Calculated properties

Calculations on N_O defect near the interface between amorphous Al₂O₃ and the amorphous InGaZnO₄ beneath it (depth in a-InGaZnO₄ = 6.5 Å, relative to interface 1) with DFT (r2SCAN) (remark: one site in one model; shallow levels aren't counted; includes a wider rearrangement of the stack; a more oxidized form may be more stable; its depth differs with its charge) yield a stable charge state at the VBM of amorphous InGaZnO₄ of 5 e. Calculations on an O-vacancy defect with NH added, near the a-SiO₂/a-InGaZnO₄ heterointerface (depth in a-InGaZnO₄ = 6.4 Å, relative to interface 1) with DFT (r2SCAN) (remark: one site in one model; shallow levels aren't counted; the passivant doesn't stay bonded at the defect; a nearby site is lower; a lower state of another sort isn't counted; includes a wider rearrangement of the stack; a more oxidized form may be more stable) yield a stable charge state at the VBM of amorphous InGaZnO₄ of 6 e.